Mg2Al2Se5 in P-3m1, isolated sheet, 2 layers; HSE12s; ionization energy: 5.52 eV
IrNiSe4 in C2/m, neutral Ir vacancy, 36-atom cell, from the pure elements; rVV10 (remark: doubtful: the cell, or its vacuum, may be too small for this result); formation energy: 1.54 eV
cubic Y2O3 in Ia-3, Sn substituting for Y (site 1 of 2), 1 in 16; rev-vdW-DF2; calculated widest gap near the Fermi level: 2.454 eV; calculated gap between filled and empty levels: 0.000 eV; vs observed: undoped Y2O3 (Ia-3): band gap = 5.5 eV
AlB3N4 in P-43m, neutral B monovacancy, 32-atom cell; MN15; calculated widest gap near the Fermi level: 2.560 eV; calculated gap between filled and empty levels: 2.529 eV; net spin moment of the cell: 2.999 μB; largest spin moment on one atom: 0.464 μB
Mg3Pb12Te2S10Se3 in P1, far pair; HSE06 hybrid DFT; calculated widest gap near the Fermi level: 0.993 eV; calculated gap between filled and empty levels: 0.993 eV; interaction energy of the pair (negative for attraction): 0.009 eV
V4MoMn5 in P4/mmm; PET-OMat-S (machine-learned potential); formation energy: -0.23 eV/atom
HfVSnS6 in Cm, isolated sheet, 1 layer; r2SCAN+rVV10; cleavage energy: 0.30 J/m2
WMoCr in P4/nmm, (100) facet, 7.6 Å film; DFT (PBEsol); density of states within about 0.2 eV of the Fermi level: 0.997 states/eV per atom
Pd2P in P31m, Zn-on-Pd substitution (11-fold site), 1 in 18; WC; density of states within about 0.4 eV of the Fermi level: 0.507 states/eV per atom
CaLaSe2 in I41/amd; v2-sregTM; density of states within about 0.2 eV of the Fermi level: 0.408 states/eV per atom
BeZn3S4 in P-43m; DFT-LDA; calculated band gap: 2.86 eV
Na2B2Se7 in P-1, neutral B vacancy, 44-atom cell; vdW-DF2; net spin moment of the cell: 1.006 μB; largest spin moment on one atom: 0.291 μB
CoNi in Pnma, (100) facet, 8.5 Å film; rev-vdW-DF2; density of states within about 0.2 eV of the Fermi level: 1.259 states/eV per atom; spin polarisation near the Fermi level: -73.49 %; largest spin moment on one atom: 1.834 μB
Ag2AsSe3 in Imm2, (010) surface, 6.0 Å film; DFT (PBEsol) (remark: doubtful); work function: 5.26 eV
Nb2VSe4 in C2/m, (010) facet, 6.9 Å film; r2SCAN meta-GGA (remark: not the ground state); mean distance to the nearest neighbour: 2.501 Å; distance between the film's outermost nuclei: 5.931 Å; shortest distance between two atoms: 2.463 Å
AlBAs2 in P1, Ge-on-As substitution (site 6 of 6), 1 in 24; DFT-LDA; calculated widest gap near the Fermi level: 0.587 eV; calculated gap between filled and empty levels: 0.000 eV
Li7TaO6 in R3, Sn-on-Li substitution (site 1 of 3), 1 in 14; r2SCAN meta-GGA; net spin moment of the cell: 1 μB; largest spin moment on one atom: 0.194 μB
ordered Mg1.5Zn4.5Al in Immm; DFT (PBEsol) (remark: without LO-TO splitting); highest zone-center phonon frequency: 284 cm-1
RbKAgP in Amm2, Sr substituting for Rb, 1 in 8; HSE06 hybrid DFT (remark: doubtful); substitution energy: 0.16 eV
Li2CaHfF8 in I-4, neutral interstitial H, 24-atom cell, from the pure elements; SevenNet-0 (machine-learned potential); formation energy: 2.69 eV
WRu12 in Im-3, (001) facet, 10.7 Å film; DFT (PBEsol); density of states within about 0.2 eV of the Fermi level: 1.243 states/eV per atom
LaRuIn4, (001)-oriented slab, about 15 Å thick (on the ordered crystal's own axes), with Ga for the outermost In; DFT (PBEsol); work function: 3.22 eV
KIrS2 in P-3m1, (11-20) facet, 3.7 Å film; r2SCAN meta-GGA; electron affinity: 2.81 eV
In7P6As in R3m, Cd-on-In substitution (site 2 of 7), 1 in 21; DFT (PBEsol); substitution energy: 0.86 eV